r²SCAN gives ZrAs2 (Pnma) a heat of formation of -1.0 eV/atom.

r2SCAN+D4 gives beta-diarsenic tritelluride a magnetization M of 0.0 Bohr magnetons per atom.

r²SCAN gives MgGa2S4 (magnesium gallium sulfide) (I-4, No. 82) a calculated density of 3.12 g/cm³, an E_compound − E_competing phases of 6 meV per atom and a cohesive energy (E_coh) of 3.82 eV/atom.

HSE gives BiCaO2I (I4mm, No. 107) a theoretical E_gap of 3.0 eV.